Calculations on a (1 1 0)-oriented surface of orthorhombic NiPt2Co [#47] (t_film = 4.4 Å) with EAM (force field) (remark: doubtful) yield a surface energy of 2.38 J/m2.
As measured, Si (diamond, Fd-3m) has a vacancy formation energy of 3.85 eV. Calculations on a neutral vacancy in β-tin Si (32-atom cell, chemical potentials of the pure elements) with GGA-PBEsol yield a formation energy of 1.13 eV.
With RPBE, we obtain for the (0001) surface of 4H-Ge [P63/mmc] (6.7 Å film, hydrogen-capped) (remark: doubtful: it includes the strain energy of another functional's geometry) a surface energy relative to the bulk and H2 molecules of 0.224 J/m².
Calculations on the (110) surface of FeCoMn2 [F-43m] (4.0 Å film) with GGA-PBEsol yield a work function of 4.52 eV.
With GGA-PBEsol, we obtain for the (11-20) surface of NaNbO3 [R3c] (5.5 Å film) a mean distance to the nearest neighbour of 1.970 Å, a distance between the film's outermost nuclei of 4.345 Å and a shortest distance between two atoms of 1.781 Å.
As measured, the (110) surface of InSb (F-43m) has an electron affinity of 4.59 eV (single crystal, (110) face, photoelectric threshold minus gap). With GGA-PBEsol, we obtain for a (1 1 0)-oriented surface of InSb (t_film = 9.2 Å) an electron affinity of 3.88 eV.
Calculations on vacancy-ordered double perovskite SnRb2Br6 with MACE-MPA-0 (machine-learned potential) yield a volume of 37.4 Å³/atom.
With GGA-PBEsol, we obtain for the (010) surface of In2AlPSb2 [Imm2] (11.0 Å film) a computed band gap of 0.26 eV.